HSEsol gives TaWCN (P-6m2, #187) an electronic DOS in a window of about ±0.4 eV centered on the Fermi energy of 0.118 states/eV per atom.

HSE predicts that a (001) film of NiAu (about 14 Å thick, with Cu for the outermost Au) has a net magnetic moment μ of 0.4 μB/atom.

GGA-PBEsol gives Pd3ZnIn2 (P4/mmm, #123) an electronic DOS in a window of about ±0.4 eV centered on the Fermi energy of 0.376 states/eV per atom.

GGA-PBEsol predicts that a neutral Nb vacancy (site 3 of 4) in ZrTaNb4N6 (P3m1) (48-atom cell, from the pure elements) has a defect formation enthalpy ΔH_f of 2.6 eV.